Simulation summary

CsCl-type RuAl was studied in HSE06, where its net spin moment equals 0.00 Bohr magnetons per atom.

C15 TaV2 (space group Fd-3m) was studied in revPBE+D3, where its net spin moment equals 0.00 Bohr magnetons per atom.